Simulation summary

We ran HSE06 on the Mg-vacancy pair (MgGa–VN) in wurtzite gallium(III) nitride (charge +1, spin 1/2, about Cs symmetry, nucleus: Ga with 3 N at 1.89 Å, 3.55 Å from the atom with the most spin) (remark: this charge is never the stable one) and found that its quadrupole coupling eQVzz/h of ⁶⁹Ga is 89.4 MHz, its field-gradient asymmetry η is 0.02, its net spin on the atom (in its Voronoi cell) is 0.138 electrons, its net s spin on the atom (in its PAW sphere) is 0.001 electrons, its net p spin on the atom (in its PAW sphere) is 0.031 electrons and its net d spin on the atom (in its PAW sphere) is 0.007 electrons.